In<sub>3</sub>Te<sub>4</sub> (R-3m), paired In-on-Te and Te-on-In antisites, charge: 0 by r²SCAN+rVV10 => E<sub>f</sub> (close antisite pair) 1.77 eV
MgHf<sub>2</sub>O<sub>5</sub> (Cmcm), paired Hf-on-Mg and Mg-on-Hf antisites, charge: 0 by DFT-r2SCAN => E<sub>f</sub> (close antisite pair) 0.71 eV
BeSnAsP (I212121), Be and Sn on each other's sites, charge: 0 by DFT-r2SCAN => E<sub>f</sub> (close antisite pair) 0.99 eV
Ag2MgGaF7 (Imma), Ga and Mg on each other's sites, charge: 0 by DFT-r2SCAN => E<sub>f</sub> (close antisite pair) 0.34 eV
YFe4P12 (Im-3), Fe and Y on each other's sites, charge: 0 by DFT-r2SCAN => E<sub>f</sub> (close antisite pair) 6.64 eV
TmNi₂P₂ (I4/mmm, no. 139), one nickel and one thulium atom with their lattice sites swapped, charge: 0 by DFT-r2SCAN (remark: ends as another defect, in which an exchanged atom lies far from the site that it was given) => E<sub>f</sub> (close antisite pair) 6.23 eV
Ga<sub>7</sub>AlAs<sub>8</sub> (F-43m), paired Al-on-Ga and Ga-on-Al antisites, charge: 0 by DFT-r2SCAN => E<sub>f</sub> (close antisite pair) 0.00 eV
Hf<sub>5</sub>GaSb<sub>3</sub> (P6<sub>3</sub>/mcm), paired Ga-on-Sb and Sb-on-Ga antisites, charge: 0 by DFT-r2SCAN => E<sub>f</sub> (close antisite pair) 0.78 eV
NiPdAs (P-62m), Ni and Pd on each other's sites, charge: 0 by DFT-r2SCAN => E<sub>f</sub> (close antisite pair) 0.35 eV
alpha-SrSiO<sub>3</sub> (C2/c), paired Si-on-Sr and Sr-on-Si antisites, charge: 0 by DFT-r2SCAN (remark: ends as another defect, in which an exchanged atom lies far from the site that it was given) => E<sub>f</sub> (close antisite pair) 7.18 eV
La<sub>3</sub>CrWO<sub>6</sub>S<sub>3</sub> (P6<sub>3</sub>/m), paired Cr-on-W and W-on-Cr antisites, charge: 0 by DFT-r2SCAN => E<sub>f</sub> (close antisite pair) 4.54 eV
Pd<sub>6</sub>Pt<sub>3</sub>Sn (P2<sub>1</sub>/m), paired Pt-on-Sn and Sn-on-Pt antisites, charge: 0 by DFT-r2SCAN => E<sub>f</sub> (close antisite pair) -0.82 eV
Li<sub>4</sub>GeO<sub>4</sub> (Cmcm), paired Ge-on-Li and Li-on-Ge antisites, charge: 0 by DFT-r2SCAN (remark: ends as another defect, in which an exchanged atom lies far from the site that it was given) => E<sub>f</sub> (close antisite pair) 4.02 eV
La3MgBi5 (P63/mcm), Bi and Mg on each other's sites, charge: 0 by r²SCAN+rVV10 => E<sub>f</sub> (close antisite pair) 1.29 eV
SnGe<sub>3</sub>O<sub>8</sub> (Immm), paired Ge-on-Sn and Sn-on-Ge antisites, charge: 0 by DFT-r2SCAN => E<sub>f</sub> (close antisite pair) -0.26 eV
Mn<sub>5</sub>SiB<sub>2</sub> (I4/mcm), paired B-on-Si and Si-on-B antisites, charge: 0 by DFT-r2SCAN => E<sub>f</sub> (close antisite pair) 1.58 eV
GeSeS (P2<sub>1</sub>/c), paired S-on-Se and Se-on-S antisites, charge: 0 by r²SCAN+rVV10 => E<sub>f</sub> (close antisite pair) 0.05 eV
Sr2ZnGe2OS6 (P-421m), Ge and Zn on each other's sites, charge: 0 by DFT-r2SCAN => E<sub>f</sub> (close antisite pair) 1.65 eV
Y<sub>2</sub>C<sub>3</sub> (I-43d), paired C-on-Y and Y-on-C antisites, charge: 0 by DFT-r2SCAN (remark: ends as another defect, in which an exchanged atom lies far from the site that it was given) => E<sub>f</sub> (close antisite pair) 8.91 eV
MnFe3B4 (Pm), Fe and Mn on each other's sites, charge: 0 by DFT-r2SCAN => E<sub>f</sub> (close antisite pair) -0.02 eV
CuGa<sub>2</sub>O(SeO<sub>3</sub>)<sub>3</sub> (Pmna), paired Cu-on-Ga and Ga-on-Cu antisites, charge: 0 by DFT-r2SCAN => E<sub>f</sub> (close antisite pair) -0.24 eV
1T-VSe<sub>2</sub>, paired Se-on-V and V-on-Se antisites, charge: 0 by r²SCAN+rVV10 (remark: ends as another defect, in which an exchanged atom lies far from the site that it was given) => E<sub>f</sub> (close antisite pair) 3.01 eV
MgIn<sub>3</sub> (Pm-3m), paired In-on-Mg and Mg-on-In antisites, charge: 0 by DFT-r2SCAN => E<sub>f</sub> (close antisite pair) 0.17 eV
Zr<sub>3</sub>Ta<sub>2</sub>C<sub>5</sub> (R-3m), paired Ta-on-Zr and Zr-on-Ta antisites, charge: 0 by DFT-r2SCAN => E<sub>f</sub> (close antisite pair) 0.04 eV
CaGeN2 (I-42d), Ca and Ge on each other's sites, charge: 0 by DFT-r2SCAN => E<sub>f</sub> (close antisite pair) 6.37 eV
ScNb<sub>2</sub>O<sub>6</sub> (P2<sub>1</sub>/c), paired Nb-on-Sc and Sc-on-Nb antisites, charge: 0 by DFT-r2SCAN => E<sub>f</sub> (close antisite pair) -0.27 eV
Be<sub>2</sub>Sn<sub>2</sub>As<sub>3</sub>P (C2), paired Be-on-Sn and Sn-on-Be antisites, charge: 0 by DFT-r2SCAN => E<sub>f</sub> (close antisite pair) 0.97 eV
titanite-type CaAlTaO<sub>5</sub>, paired Al-on-Ta and Ta-on-Al antisites, charge: 0 by DFT-r2SCAN => E<sub>f</sub> (close antisite pair) 1.64 eV
PbSnTe2 (P4/mmm), Pb and Sn on each other's sites, charge: 0 by r²SCAN+rVV10 => E<sub>f</sub> (close antisite pair) -0.03 eV
ZrMo2O8 (P-3m1), Mo and Zr on each other's sites, charge: 0 by r²SCAN+rVV10 => E<sub>f</sub> (close antisite pair) 3.42 eV
Sr-åkermanite (Sr<sub>2</sub>MgSi<sub>2</sub>O<sub>7</sub>) (P-42<sub>1</sub>m), paired Mg-on-Si and Si-on-Mg antisites, charge: 0 by DFT-r2SCAN => E<sub>f</sub> (close antisite pair) 2.79 eV
Na<sub>4</sub>CP<sub>2</sub>O<sub>7</sub>·2H<sub>2</sub>O (P-4), paired C-on-O and O-on-C antisites, charge: 0 by r²SCAN+rVV10 (remark: ends as another defect, in which an exchanged atom lies far from the site that it was given) => E<sub>f</sub> (close antisite pair) 2.92 eV